Simulation summary

| compound | case | functional | remark | quadrupole coupling C_Q of ¹⁷O [MHz] | field-gradient asymmetry η |
|---|---|---|---|---|---|
| InGaZnO4 (amorphous) | O atom (bonded to 2 In, 1 Ga and 1 Zn at 1.94 to 2.32 Å), defect-free, melt-quenched sample 1 | r2SCAN | such values missed their lab check; a learned potential made the glass | -3.26 | 0.20 |